DFT results

Within r²SCAN, GeRhZn2 (P63/mmc) is found to have an ε″ (interband, 3 eV) of 11 and an ε″ (interband, 5 eV) of 12.

As2C2Nb3Ti (P3m1) was studied in r²SCAN, where its ε″ (interband, 3 eV) equals 15 and its ε″ (interband, 5 eV) equals 11.

CMo2Si2Th (P4/mmm) was studied in r²SCAN, where its ε″ (interband, 0.5 eV) equals 55, its ε″ (interband, 0.75 eV) equals 38, its ε″ (interband, 1 eV) equals 30, its ε″ (interband, 1.25 eV) equals 23, its ε″ (interband, 1.5 eV) equals 30 and its ε″ (interband, 2 eV) equals 22.

As2SbSr4 (I-42d) was studied in r2SCAN+rVV10, where its ε″ (interband, 0.5 eV) equals 27, its ε″ (interband, 0.75 eV) equals 8.2, its ε″ (interband, 1 eV) equals 7.7, its ε″ (interband, 1.25 eV) equals 3.1, its ε″ (interband, 1.5 eV) equals 1.2 and its ε″ (interband, 2 eV) equals 0.17.

AuFeV (I4mm) was studied in r²SCAN, where its ε″ (interband, 0.5 eV) equals 24, its ε″ (interband, 0.75 eV) equals 29, its ε″ (interband, 1 eV) equals 30, its ε″ (interband, 1.25 eV) equals 32, its ε″ (interband, 1.5 eV) equals 26 and its ε″ (interband, 2 eV) equals 28.

Au2La2Sr (P4/mbm) was studied in r²SCAN, where its ε″ (interband, 0.5 eV) equals 84, its ε″ (interband, 0.75 eV) equals 44, its ε″ (interband, 1 eV) equals 35, its ε″ (interband, 1.25 eV) equals 31, its ε″ (interband, 1.5 eV) equals 21 and its ε″ (interband, 2 eV) equals 13.

MnRhZr2 (P4/mmm) was studied in r²SCAN, where its ε″ (interband, 0.5 eV) equals 42, its ε″ (interband, 0.75 eV) equals 41, its ε″ (interband, 1 eV) equals 34, its ε″ (interband, 1.25 eV) equals 29, its ε″ (interband, 1.5 eV) equals 24 and its ε″ (interband, 2 eV) equals 18.

Within r²SCAN, Ca2PtGe (Amm2) is found to have an ε″ (interband, 0.5 eV) of 13, an ε″ (interband, 0.75 eV) of 8.4, an ε″ (interband, 1 eV) of 8.5, an ε″ (interband, 1.25 eV) of 13, an ε″ (interband, 1.5 eV) of 14 and an ε″ (interband, 2 eV) of 13.

Within r²SCAN, AlCuIrMg3Y3 (P-6) is found to have an ε″ (interband, 0.5 eV) of 88, an ε″ (interband, 0.75 eV) of 62, an ε″ (interband, 1 eV) of 28, an ε″ (interband, 1.25 eV) of 26, an ε″ (interband, 1.5 eV) of 25 and an ε″ (interband, 2 eV) of 19.

AgCa5Sn4 (P4/mmm) was studied in r²SCAN, where its ε″ (interband, 0.5 eV) equals 43, its ε″ (interband, 0.75 eV) equals 30, its ε″ (interband, 1 eV) equals 24, its ε″ (interband, 1.25 eV) equals 22, its ε″ (interband, 1.5 eV) equals 14 and its ε″ (interband, 2 eV) equals 8.3.

NiTi2Zn (P4mm) was studied in r²SCAN, where its ε″ (interband, 0.5 eV) equals 24, its ε″ (interband, 0.75 eV) equals 31, its ε″ (interband, 1 eV) equals 32, its ε″ (interband, 1.25 eV) equals 28, its ε″ (interband, 1.5 eV) equals 32 and its ε″ (interband, 2 eV) equals 26.

FPRhSr (P4/nmm) was studied in r²SCAN, where its ε″ (interband, 3 eV) equals 6.8 and its ε″ (interband, 5 eV) equals 3.3.